DFT results

Compound, Case, Functional, "Single-atom (Einstein) wavenumber (stiffest axis, with all other atoms held) [cm-1]"
m-HfO₂, "substitutional sodium impurity at the hafnium site (Na(Hf)), charge -3, C1 symmetry, atom: the defect's Na, with 7 O as neighbours", RPBE at r2SCAN's lattice, 302